DFT results

Calculations on Sr2Cu6GaAl [R-3m] with r2SCAN meta-GGA yield a nearest neighbours (Cu–Ga) of 2.35 Å, a nearest neighbours (Cu–Al) of 2.47 Å and a nearest neighbours (Sr–Cu) of 3.15 Å.
With r2SCAN+rVV10, we obtain for La6TeSe2S3 [C2/m] a nearest neighbours (La–S) of 2.87 Å, a nearest neighbours (La–Se) of 3.08 Å and a nearest neighbours (La–Te) of 3.18 Å.
With r2SCAN+rVV10, we obtain for RbSmCdCl6 [P-31c] a nearest neighbours (Cd–Cl) of 2.64 Å, a nearest neighbours (Sm–Cl) of 2.70 Å and a nearest neighbours (Rb–Cl) of 3.24 Å.
Calculations on Y2Co3Ni [R-3m] with r2SCAN meta-GGA yield a nearest neighbours (Co–Co) of 2.47 Å, a nearest neighbours (Co–Ni) of 2.63 Å and a nearest neighbours (Y–Ni) of 2.92 Å.